Within HSE06-D3(BJ)//r2SCAN+rVV10, the reaction InCH3(g) → InCH3* (adsorption of a growth species) on clean Si(001)-2×1, with its top layer of As (2.36 nm² cell) (remark: not checked against measurements; its electronic state is in doubt) is found to have an adsorption energy (negative if bound) of -1.25 eV.

The (111) intrinsic stacking fault in cubic SiC (F-43m, #216) (biaxially compressed by 2% in the plane, recurring with a period of 51 Å) was studied in HSE06 on r2SCAN geometries (remark: not checked against measurements; a shift away from the gap comes only from the repetition; not converged with the faults' spacing), where its computed band gap narrowing equals 0.020 eV, its valence band edge relative to the perfect crystal's equals 0.055 eV and its conduction band edge relative to the perfect crystal's equals 0.035 eV.

A Ga atom (bonded to 4 O; 3.04 Å from the defect) at interstitial H (charge +1; as a hydroxyl; nearest metals Ga at 2.3 Å, Ga at 2.4 Å, In at 2.6 Å, Ga at 3.0 Å and Ga at 3.0 Å) in amorphous phase of InGaZnO4 (3 K/ps quench) was studied in DFT (r2SCAN) (remark: such values missed their lab check; a learned potential made the glass), where its quadrupole coupling C_Q of ⁷¹Ga equals -15.7 MHz and its field-gradient asymmetry η equals 0.37.

host Al-O bond close to the interface of an amorphous Al2O3 film on amorphous InGaZn4O7 (1.3 Å into the amorphous Al2O3 from interface 2, total charge 0, reaction: Al-O + H2 → Al-H + H-O) was studied in DFT (r2SCAN) (remark: one path at one site in one model; not checked against measurements), where its reaction energy (final less initial state) equals 2.03 eV.

Within r2SCAN+rVV10//rev-vdW-DF2, decomposition of adsorbed CCHCC to adsorbed CHC and adsorbed C2 on Al/Co-terminated CoAl(110) (remark: not checked against measurements; the program warned about an electronic state; the slab's lower magnetic state isn't used) is found to have a reaction energy (each species adsorbed separately) of 0.42 eV.

Within DD-PBE0 on r2SCAN geometries, Ru interstitial in a-Ta3N5 (total charge +1, E_F halfway between the band edges, sample mean over cells with the metal at each cell's lowest-energy site) (remark: not checked against measurements; a learned potential made the glass; charge or spin leaves the guest in some cells; the glass settled further in some cells) is found to have a solution energy (against a free Ru atom) of -6.21 eV.

Within RPBE ΔSCF on r2SCAN+rVV10 geometries, a C atom (bonded to H, 2 C and Zr; one of 5 alike) of intact adsorbed ZrCp(NMe2)3 on Ir(111)-(2×2)-O (θ = 1/4, fcc sites) (surface coverage 0.98 nm⁻²) (remark: not checked against measurements) is found to have a core-level C 1s binding-energy shift (relative to C bonded to H, 2 C and Zr in gaseous ZrCp(NMe2)3, after adding the adsorbate-free surface's work function) of 0.19 eV.

Within ωB97X-D3(BJ), the gas-phase insertion SiHCl3 + SiCl2 → SiHCl2SiCl3 is found to have a Si-Cl distance (broken bond, in the product) of 3.55 Å, a Si-Cl Mayer bond order (broken bond, in the product) of 0.02, a Si-Si distance (new bond in the product) of 2.31 Å, a Si-Si Mayer bond order (new bond in the product) of 0.90, a Si-Cl distance (new bond in the product) of 2.03 Å and a Si-Cl Mayer bond order (new bond in the product) of 1.24.

the gas-phase reaction [Al(OH)3]2 → 2 Al(OH)3 was studied in a collision-limit estimate on CCSD(T)//PBE0-D3(BJ) (remark: not checked against measurements), where its log10 of an upper bound on the high-pressure rate constant in s⁻¹ (200 °C) equals -8.8, its log10 of an upper bound on the high-pressure rate constant in s⁻¹ (300 °C) equals -4.1 and its log10 of an upper bound on the high-pressure rate constant in s⁻¹ (400 °C) equals -0.8.

Substitutional C on the Si site adjacent to an O interstitial in α-quartz SiO2 (charge -1, spin 1/2, about C1 symmetry, nucleus: Si with 5 O at 1.64 to 1.84 Å, 1.64 Å from the atom with the most spin) was studied in PBEsol on HSE06 geometries (remark: this charge is never the stable one; the isotropic part lacks core polarization), where its isotropic ²⁹Si hyperfine coupling a equals 44.1 MHz and its axial ²⁹Si hyperfine coupling b (A∥ = a + 2b) equals -0.94 MHz.

Within HSE06-D3//r2SCAN+rVV10, MoO2Cl2 adsorbed on hydroxylated monoclinic HfO2(-111), with 2.3 terminal OH and 2.3 bridging OH per nm² (coverage 0.76 per nm², intact) (remark: not checked against measurements) is found to have an adsorption energy (negative if bound) of -2.44 eV.

Within ωB97X-D3(BJ), gaseous TaO(OMe)2⁺ (singlet, cation of: dimethoxooxotantalum) is found to have a Hirshfeld charge on the Ta atom of 1.26 e, a Hirshfeld charge on the lone O on the central Ta of -0.32 e and a Hirshfeld charge on each methoxo ligand of 0.03 e.

the surface reaction CCCHCHCCHO(ads) + O(ads) → CCCHCHCCO(ads) + OH(ads) on Mo(111) was studied in rev-vdW-DF2 (remark: this method missed its lab check), where its activation barrier from the separately adsorbed reactants equals 1.05 eV.

Within r2SCAN+rVV10, antipolar o-ZrO2 (Pbca) with 3.12% Ca cation substitution compensated by 1.56% vacancies on the O sublattice (in-plane lattice fixed to the polar phase's (001) plane at 0% biaxial strain, most stable orientation of this phase, one Zr31CaO63 special quasirandom structure) is found to have a mean Bader charge of Ca of 1.58 e, a mean Bader charge of Zr of 2.69 e and a mean Bader charge of O of -1.35 e.

Within hybrid DFT (HSE06), Ga on the N site in α-GaN (N↑ − N↓ equivalent to 1 μB at q = -1 and 0 μB at q = -2) (remark: such energies were too low in their lab check) is found to have a vertical photoionization energy (electron release from charge -2) of 0.57 eV and a vertical emission energy if radiative (hole capture at charge -2) of 2.64 eV.

an O vacancy holding two H in amorphous In-Zn oxide (In:Zn = 1:2) (site mean) was studied in DD-PBE0 (remark: a learned potential made the glass; not checked against measurements), where its transition level below conduction band (+2/0) equals -0.46 eV and its transition level below conduction band (+2/0, after any downhill hop at each charge) equals -0.44 eV.

the reaction SiF2* → SiF* + F* on Ru/Si-terminated CsCl-type RuSi(110) was studied in rev-vdW-DF2 (remark: not checked against measurements), where its reaction energy (each species adsorbed separately) equals 0.80 eV.

Interstitial H in baddeleyite (ZrO2) (total spin moment of 1 μB in the 0 charge state and 0 μB in the -1 charge state, with a metastable structure in the 0 charge state) was studied in DFT (r2SCAN) (remark: one charge is never the lowest (negative U); the host also self-traps holes; such barriers missed their lab check, and real ones can be far lower), where its Marcus capture barrier (hole capture at charge -1) equals 0.01 eV.

BBB* ⟶ B2* + B* at the Si-terminated (011) facet of IrSi (lattice constants b < a < c) was studied in r2SCAN+rVV10//rev-vdW-DF2 (remark: the same calculation in rev-vdW-DF2 missed its lab check; the saddle has no imaginary mode on a rigid slab), where its activation barrier from the adsorbed reactant equals 0.63 eV.

Within r2SCAN-D4//ωB97X-D3(BJ), the gas-phase dissociative electron attachment e⁻ + ZrCpMe → ZrCp + CH3⁻ (remark: not checked against measurements; a ground state's spin is unsure) is found to have a thermochemical threshold energy at 0 K of 2.96 eV.

Within harmonic transition-state theory on optB88-vdW//rev-vdW-DF2, the reaction CH2CHCHC* → CHCHCHC* + H* on N/Ti-terminated TiN(100) (remark: the same calculation in rev-vdW-DF2 missed its lab check on barriers) is found to have a log10 of the forward rate constant in s⁻¹ (200 °C) of -0.3, a log10 of the forward rate constant in s⁻¹ (300 °C) of 2.0, a log10 of the forward rate constant in s⁻¹ (400 °C) of 3.5 and a log10 of the backward rate constant in s⁻¹ (300 °C, per site at unit coverages) of 8.8.

Within PBEsol on HSE06 geometries, an O vacancy (charge 0; 2.7 Å into the amorphous Al2O3 from the interface at the Ga face (0001) of GaN; nearest its centre are Al at 1.4 Å, Al at 1.8 Å and Al at 1.9 Å) in a stack of Al2O3/GaN(0001) stack (remark: atoms' shifts narrowly missed their lab check; one small model of the interface; the glass has partly ordered) is found to have an initial-state O 1s binding-energy shift caused by the defect (one atom 2.8 Å from the defect's centre) of 0.10 eV, an initial-state O 1s binding-energy shift caused by the defect (one atom 2.9 Å from the defect's centre, the lower in value of 2 sorts there) of -0.20 eV, an initial-state O 1s binding-energy shift caused by the defect (one atom 2.9 Å from the defect's centre, the higher in value of 2 sorts there) of 0.00 eV, an initial-state O 1s binding-energy shift caused by the defect (one atom 3.1 Å from the defect's centre) of -0.33 eV, an initial-state O 1s binding-energy shift caused by the defect (one atom 3.2 Å from the defect's centre, the 3rd highest in value of 3 sorts there) of -0.10 eV and an initial-state O 1s binding-energy shift caused by the defect (one atom 3.2 Å from the defect's centre, the 2nd highest in value of 3 sorts there) of 0.05 eV.

the gas-phase dissociative ionization e⁻ + AlH3(NCMe) → AlH3 + MeCN⁺ + 2 e⁻ (NCMe: acetonitrile) was studied in B2GP-PLYP-D3(BJ)//ωB97X-D3(BJ) (remark: not checked against measurements), where its thermochemical threshold energy at 0 K equals 12.94 eV.

Within PBEsol on r2SCAN geometries, interstitial Mo in amorphous SiOCN containing 11% H (most stable site in each amorphous cell, cell-averaged) (remark: not checked against measurements; the glass is a bond-switching model; inside a band) is found to have a transition level above valence band (+3/+2) of -0.20 eV.

Within DFT (r2SCAN), interstitial H in zincblende GaP (F-43m, #216) (defect charge of +1) (remark: rough, as an atom is too loosely held to be harmonic) is found to have an on-site force constant of H (softest direction) of 0.5 eV/Å², an on-site force constant of H (intermediate direction) of 0.5 eV/Å² and an on-site force constant of H (stiffest direction) of 20.7 eV/Å².

the aqueous cleavage of the Si-O bond of Si(CH3)3-OSi(OH)3 (a cluster model of a silylated oxide or low-k film) by water (helped by H3PO4) (3 extra explicit H2O, [etchant] = 1 M, direct route, no adduct) was studied in B3LYP-D4/C-PCM (remark: this method missed its lab check), where its Gibbs energy rise at 25 °C (between the two points that set ωB97M-V's barrier) equals 100.7 kJ/mol.

An O atom (bonded to 1 In and 3 Ga; 3.58 Å from the defect) at an O vacancy (charge 0; the missing O was bonded to 1 In and 2 Ga; nearest metals Ga at 1.6 Å, Ga at 1.7 Å, In at 2.2 Å, In at 3.3 Å and Ga at 3.5 Å) in indium gallium oxide (amorphous, 1 In per 2 Ga) was studied in LAK on r2SCAN geometries (remark: such values missed their lab check; a learned potential made the glass), where its quadrupole coupling C_Q of ¹⁷O equals 4.68 MHz.

Within scalar-relativistic CCSD(T), an isolated pair of neutral S and V atoms (lowest electronic state found, spin-unrestricted) (remark: less sure, as one determinant describes the pair poorly; unlike r2SCAN's) is found to have a net number of unpaired spins (1.1 Å apart) of 3.

Within RPBE on rescaled r2SCAN geometries, an additional Cl atom in a-MoN (in one cell, at the highest saddle of the easiest endless path, with nearby atoms Mo 2.24, Mo 2.32, Mo 2.41, Mo 2.43, N 2.44, N 2.47, N 2.56 Å away, without zero-point energy) (remark: not checked against measurements; for H in metallic glasses such barriers are mostly above the measured ones; a learned potential made the glass) is found to have an activation energy of permeation (per atom, from Cl2 gas) of 3.60 eV.

Within DFT (PBEsol), Ca and Zr co-doped wurtzite GaN (4.17% and 4.17% of cation sites, respectively) (no applied stress, one SQS realization with cell contents Ga44Ca2Zr2N48, uniformly poled (one domain)) (remark: not checked against measurements) is found to have a piezoelectric constant e33 of 0.98 C/m², a piezoelectric constant e31 of -0.45 C/m², a piezoelectric constant e15 of -0.30 C/m² and a piezoelectric constant e31,f of a clamped film of -0.76 C/m².

the gas-phase reaction Sc(Me-amd)3 → Sc(Me-amd)2(CH3) + CH3NCNCH3 (Me-amd: N,N'-dimethylacetamidinate) was studied in rev-vdW-DF2//PBE0-D3(BJ) (remark: the same calculation in ωB97M-V missed its lab check on main-group barriers; the saddle lies below the separated products; a bond opens before this saddle, over an unknown barrier), where its activation enthalpy at 298 K (one step) equals 222.1 kJ/mol.

AlCl3 adsorbed on Ru(0001) was studied in r2SCAN+rVV10//rev-vdW-DF2 (remark: the same calculation in rev-vdW-DF2 missed its lab check; some starts fell apart, so it may be short-lived), where its adsorption energy (negative if bound) equals -2.68 eV and its formation energy (against Al(s), HCl(g) and H2(g)) equals -5.80 eV.